{"formula": "monoclinic Ge₂SeTe", "sg": "Pm", "xc": "LDA", "energy of mixing from GeTe and GeSe in the R3m structure [meV/atom]": 27.64}